DFT results

formula; space group; method; remark; formation energy [eV/atom]; expt.
monoclinic As1 Bi1 P1 Sb1 Y4; No. 10; HSE; -; -1.5; -
tetragonal Hg4 Pb1 Se2 Te3; No. 119; r²SCAN+rVV10; -; -0.2; -
triclinic Al1 Ga1 Hg1 S3 Se1; No. 1; SevenNet-l3i5+D3(BJ) (machine-learned potential); -; -0.7; -
Rb2CdZnSb2; P-6m2; PET-MAD-S 1.6+D3(BJ) (machine-learned potential); -; -0.5; -
Cu2GeSSe2; Cmc21; HSE; -; -0.4; -
TaPtAl; F-43m; RPA@r²SCAN; -; -0.7; -
hexagonal K1 La1 Po2; No. 194; PET-MAD-S 1.6 (machine-learned potential); -; -1.5; -
hexagonal Nb2 P3; No. 187; MACE-MPA-0 (machine-learned potential); -; -0.8; -
rhombohedral F3 S1 Se2 Y3; No. 155; PET-MAD-S 1.6+D3(BJ) (machine-learned potential); -; -3.3; -
orthorhombic Al3 C2 Ga1 O2; No. 42; RPA@r²SCAN; -; -1.3; -
trigonal As1 B6 P2 Sb3; No. 156; HSE; doubtful: it includes the strain energy of another functional's geometry; 0.1; -
tetragonal Ni2 Pt1 Si1; No. 140; r²SCAN-L; doubtful: it includes the strain energy of another functional's geometry; -0.4; -
rhombohedral Pb7 Si1; No. 160; LDA; -; 0.3; -
alpha-sodium aluminate; -; GGA-PBEsol; -; -2.6; NaAlO2 (Pna21): formation enthalpy -1133 kJ/mol (298 K)
orthorhombic Cd2 S3 Sn1; No. 71; GGA-PBEsol; -; -0.5; -
tetragonal Br4 Cu2 Fe1; No. 121; BEEF-vdW; -; -0.5; -
monoclinic Ag1 Au1 Ta10; No. 12; MACE-MPA-0 (machine-learned potential); -; 0.1; -
Ti5Ir4Al; P4/mmm; vdW-DF; doubtful: it includes the strain energy of another functional's geometry; -0.7; -
monoclinic Au2 Cl1 Cs4 H1; No. 10; r²SCAN; -; -0.8; -
monoclinic Mg2 S1 Te1; No. 8; LDA; doubtful: it includes the strain energy of another functional's geometry; -1.1; -
trigonal As2 Ba2 Sr1; No. 164; PET-OMat-S+D3(BJ) (machine-learned potential); -; -1.0; -
orthorhombic Hf1 N2 Nb1; No. 59; PET-OMat-S (machine-learned potential); -; -1.4; -
orthorhombic Ag1 Sn1 Sr1; No. 44; AM05; doubtful: it includes the strain energy of another functional's geometry; -0.5; -
tetragonal rubidium hexabromotitanate(IV); No. 87; GGA-PBEsol; -; -1.6; Rb2TiBr6 (Fm-3m): formation enthalpy -1517 kJ/mol
monoclinic B2 Cu2 S1 Te3; No. 5; PET-OMat-S (machine-learned potential); -; 0.1; -
orthorhombic Nb2 Ru2 Ta1 V3; No. 69; PET-OMAD-S (machine-learned potential); -; -0.2; -
tetragonal perovskite SrNbO3; No. 140; SevenNet-0 (machine-learned potential); -; -2.8; -
cubic Cu1 In1 Zr1; No. 216; LDA; -; -0.3; -
PdGe; P4/nmm; HSE; -; -0.5; -
orthorhombic Ir1 Mg1 Zn1; No. 38; GGA-PBEsol; -; -0.3; -
trigonal Cu1 Mg6 Pd2; No. 164; r²SCAN; -; -0.3; -
hexagonal Ag2 Cu3 Pt1; No. 187; MACE-MPA-0 (machine-learned potential); -; 0.0; -